## Ti₅MoIn₂ [I4/mmm]
r²SCAN results
ΔE_f: -0.22 eV/atom

## UTeO₆ [P2₁/c]
r²SCAN results
ΔE_f: -2.10 eV/atom

## mercury(II) orthoborate [R3̄c]
r2SCAN+rVV10 results
ΔE_f: -1.45 eV/atom

## Ag₁₄AuZn [Amm2]
r²SCAN results
ΔE_f: -0.02 eV/atom

## Ca3Au2Si4 [C2/m]
r²SCAN results
ΔE_f: -0.67 eV/atom

## Sr2PdCu2 [C2/m]
r²SCAN results
ΔE_f: -0.24 eV/atom

## Zr₃In₇ [C2/m]
r²SCAN results
ΔE_f: -0.36 eV/atom

## YRhGa₂ [Cmcm]
r²SCAN results
ΔE_f: -0.85 eV/atom

## YFeNi₄ [P6̄m2]
r²SCAN results
ΔE_f: -0.23 eV/atom

## PbFePuO₅ [C2/c]
r2SCAN+U results
ΔE_f: -2.13 eV/atom

## SrMgBiH [P4/nmm]
r²SCAN results
ΔE_f: -0.73 eV/atom

## EuAsO₂Br [P2₁/m]
r²SCAN results
ΔE_f: -2.01 eV/atom